{"compound": "Ag₂KSbBr₆", "space_group": "R3", "method": "r2SCAN+rVV10 shifted to the HSE06 gap", "refractive index at long wavelengths": 2.12, "electronic permittivity": 4.52, "refractive index at 589 nm": 2.24, "birefringence at long wavelengths": 0.022, "birefringence at 589 nm": 0.033, "Abbe number": 12}
{"compound": "La5Co2Al3", "space_group": "Cmcm", "method": "r2SCAN", "unscreened plasma energy of free electrons [eV]": 1.80, "least unscreened plasma energy over polarisations [eV]": 1.61, "lowest plasmon [eV]": 11.99, "plasmonic quality −ε1/ε2 at 633 nm": 0.13, "sunlight absorbed by an opaque piece [%]": 41, "daylight through a 10 nm film [%]": 22}
{"compound": "graftonite-type manganese(II) phosphate", "method": "r2SCAN+U", "elastic constant (C11) [GPa]": 120, "elastic constant (C12) [GPa]": 63.2, "elastic constant (C13) [GPa]": 52.9, "elastic constant (C22) [GPa]": 114, "elastic constant (C23) [GPa]": 64.6, "elastic constant (C33) [GPa]": 161}
{"compound": "Ni4PtSn", "space_group": "P6/mmm", "method": "r2SCAN", "volume [Å³/atom]": 12.9}
{"compound": "SnZr₂SiTe₂", "space_group": "P4̄m2", "system": "Mössbauer signal from 119Sn nuclei", "method": "r2SCAN", "isomer shift against CaSnO3 or SnO2 (Sn) [mm/s]": 1.77, "quadrupole splitting (Sn) [mm/s]": 1.88, "field gradient Vzz (Sn) [×10²¹ V/m²]": -22.6, "field gradient's asymmetry (Sn)": 0.00}
{"compound": "Mn₃GeN", "space_group": "Cmcm", "method": "r2SCAN", "field gradient Vzz (Ge) [×10²¹ V/m²]": 10.8, "field gradient's asymmetry (Ge)": 0.77, "quadrupole coupling size (Ge) [MHz]": 51.1, "highest NQR line (Ge) [MHz]": 8.08, "field gradient Vzz (N) [×10²¹ V/m²]": -0.95, "field gradient's asymmetry (N)": 0.52}
{"compound": "Pb₂TlKCl₆", "space_group": "R3", "method": "r2SCAN shifted to the HSE06 gap + SOC", "refractive index at long wavelengths": 1.98, "electronic permittivity": 3.92, "refractive index at 589 nm": 2.07, "birefringence at long wavelengths": 0.047, "birefringence at 589 nm": 0.056, "Abbe number": 13}
{"compound": "NpCrSrO₆", "space_group": "P3̄1c", "method": "r2SCAN", "hole mass (in the ab plane) [m_e]": 2.6, "hole mass (along c) [m_e]": 3.4}
{"compound": "LiSbS₂", "space_group": "R3̄", "method": "HSE06", "calculated least direct gap [eV]": 2.35, "calculated band gap with spin-orbit coupling [eV]": 1.92, "calculated least direct gap with spin-orbit coupling [eV]": 2.34}
{"compound": "LiFeVP₂O₁₀H₂", "space_group": "P1", "method": "r2SCAN+U", "mean electron effective mass [m_e]": 2.70}
{"compound": "IrAgZn6", "space_group": "Pmm2", "method": "r2SCAN", "mean Bader basin volume (Ir) [Å³]": 20.4, "mean Bader basin volume (Ag) [Å³]": 17.5, "mean Bader basin volume (Zn) [Å³]": 12.6}
{"compound": "SnCr₂K₂S₆", "space_group": "C2/m", "method": "r2SCAN", "electron density of states mass [m_e]": 3.5, "effective density of conduction states at 300 K [per cm³]": 1.6e+20, "distance to the next conduction band of its spin [eV]": 0.00, "hole mass [m_e]": 2.8, "hole density of states mass [m_e]": 5.9, "effective density of valence states at 300 K [per cm³]": 3.6e+20}